First-principles data

| Compound | Space group | System | Theory | Remark | Result |
|---|---|---|---|---|---|
| Cd6ZnS7 | P1, no. 1 | neutral cadmium vacancy (site 4 of 6), cell size N_atoms = 28 | DFT (PBEsol) | - | mean outward shift of the defect site's first shell of neighbours -0.124 Å; largest shift of a host atom 0.211 Å |
| In2Ga2P3As(11-20) surface | R3m, no. 160 | 10.2 Å thick | DFT (PBE) | - | ionization potential 5.09 eV |
| CsSrCl3(110) surface | Cmcm, no. 63 | 8.3 Å thick | PBE+D3 | - | ionization potential 6.64 eV |
| Mo4SSe7 | P3m1 | Nb substituting for Mo (site 4 of 4), 8.33% Nb | PBE+D3(BJ) | - | lattice constant a 3.274 Å; lattice constant c 25.09 Å; mean distance from the doped site to its 6 nearest neighbours 2.556 Å; change in volume per atom 0.241 % |
| TiPdSi2 | Pmc21, no. 26 | - | DFT (PBEsol) | - | lattice constant a 3.728 Å; lattice constant b 4.758 Å; lattice constant c 6.526 Å; density 6.039 g/cm³; mean distance to the nearest neighbour 2.441 Å; shortest distance between two atoms 2.435 Å |
| InAlCTe | R3m | neutral In vacancy, 28-atom cell | DFT (PBEsol) | - | net spin moment of the cell 3 μB; largest spin moment on one atom 0.232 μB |
| ZrWAlC | P-6m2, no. 187 | neutral nitrogen interstitial, 32-atom supercell, referenced to the pure elements | r2SCAN meta-GGA | doubtful: it includes the strain energy of another functional's geometry | formation energy -0.98 eV |
| TaNbP2(010) surface | Pc, no. 7 | 9.4 Å thick | DFT (PBEsol) | - | surface energy 2.62 J/m2 |
| NaLiAl2O4(010) surface | C2/m, no. 12 | 7.1 Å thick | DFT (PBE) | - | calculated band gap 3.13 eV |
| AlV3 | Fm-3m, no. 225 | - | DFT (PBEsol) | - | density of states within about 0.4 eV of the Fermi level 1.148 states/eV per atom |
| Ti3Co3GeSi2 | P-6, no. 174 | - | MACE-MPA-0 (machine-learned potential) | - | bulk modulus 187 GPa |
| NaFeO2(11-20) surface | R-3m, no. 166 | 4.3 Å thick | RPBE | doubtful: it includes the strain energy of another functional's geometry | surface energy 0.41 J/m2 |
| WGeSi(100) surface | C2/m, no. 12 | 8.3 Å thick | revPBE | - | work function 4.33 eV |
| In2CTe | R3m | (11-20) surface, 8.0 Å film | PBE+D3(BJ) | - | ionization potential 4.85 eV |
| In8AlGaSb10 | Cm, no. 8 | - | MACE-MPA-0+D3(BJ) (machine-learned potential) | - | volume 33.4 Å³/atom |
| MgCdGa2Al2O8 | Imm2 | neutral Mg-on-Al antisite, 28-atom cell | mBJ | - | calculated widest gap near the Fermi level 4.470 eV; calculated gap between filled and empty levels 0.000 eV |
| NbWSi4 | C2/m, no. 12 | gallium on the silicon site (next to 2 Nb, 5 Si and 3 W), 4.17% Ga doping | r2SCAN meta-GGA | - | density of states within about 0.4 eV of the Fermi level 0.264 states/eV per atom |
| TiN | - | carbon on the nitrogen site, 1 of 16 replaced | DFT (PBEsol) | - | substitution energy 1.89 eV |
| Ta2O5(010) surface | Pmmn, no. 59 | 13.0 Å thick | DFT (PBE) | - | ionization potential 5.57 eV |
| 1T-TiS2 | - | bismuth on the titanium site, 1 of 9 replaced | optB88-vdW | doubtful | density of states within about 0.4 eV of the Fermi level 0.228 states/eV per atom |
| HfPtSe4 | P-3m1, no. 164 | bromine on the selenium site (next to 3 Pt), 1 of 16 replaced | rev-vdW-DF2 | - | lattice constant a 3.735 Å; lattice constant c 11.56 Å; mean distance from the doped site to its 3 nearest neighbours 2.651 Å; change in volume per atom 0.380 % |
| Ti3Mo3Al11Ga | Cm | far pair | r2SCAN meta-GGA | doubtful: the cells may differ in a second way, such as a distortion that only some of them made, so their differences needn't come from the stated change | density of states within about 0.4 eV of the Fermi level 0.565 states/eV per atom |
| S-phase MgCuAl2 | - | silicon on the aluminum site, 1 of 16 replaced | DFT (PBEsol) | - | lattice constant a 3.960 Å; lattice constant b 9.226 Å; lattice constant c 7.037 Å; mean distance from the doped site to its 12 nearest neighbours 2.818 Å; change in volume per atom -0.764 % |
| TiNbAlC | P-3m1 | neutral C interstitial, 32-atom cell | LAK | - | density of states within about 0.4 eV of the Fermi level 0.345 states/eV per atom |
| CaMn2P2(11-20) surface | P-3m1, no. 164 | 3.7 Å thick | r2SCAN meta-GGA | - | work function 3.40 eV |
| delta-GaSe | P63mc | sheet, 1 layer | revPBE+D3(BJ) | - | electron effective mass 0.16 m_e |
| In3BN4 | P-43m, no. 215 | - | PET-MAD-S 1.6 (machine-learned potential) | - | bulk modulus 183 GPa |
| ScAlN2(001) surface | I41/amd, no. 141 | 8.4 Å thick | DFT (PBEsol) | - | surface energy 1.55 J/m2 |
| calcite LuBO3 | R-3c, no. 167 | chlorine on the oxygen site, 16.7% Cl doping | revPBE | - | net spin moment of the cell 1 μB; largest spin moment on one atom 0.390 μB |
| MoRe(10-10) surface | R-3m, no. 166 | 6.4 Å thick | PET-OMat-S (machine-learned potential) | - | surface energy 2.89 J/m2 |
| K2Na2Pb2PN3 | Fmm2, no. 42 | - | DFT (PBE) | - | density 4.233 g/cm³; mean distance to the nearest neighbour 2.503 Å; lattice constant a 8.400 Å; lattice constant b 8.451 Å; lattice constant c 13.52 Å; mean distance from N to its 4 nearest neighbours 2.376 Å |
| In4Ga3AlN8 | P-4 | - | RPBE | - | calculated widest gap near the Fermi level 0.682 eV; calculated gap between filled and empty levels 0.682 eV |